Simulation summary

interstitial C near the polar-face SiO₂/4H-SiC interfaces, model 3, 0.9 Å into the amorphous SiO2 from interface 1, the Si face, (0001), of 4H-SiC against SiO2, bonded to 1 C + 1 H at charge +2, bonded to 1 C + 1 H + 1 Si at charge -2
functional: hybrid DFT (HSE06)
remark: one site in one model; the defect moves or rebonds away from this site; this method missed its lab check; includes rebonding
E_vert(+2 → +1) − EV in 4H-SiC: 1.66 eV
E_rel (q: +2 → +1, after the vertical transition): 1.25 eV
mass-weighted displacement ΔQ between charge states +2 and +1: 4.3 amu^½ Å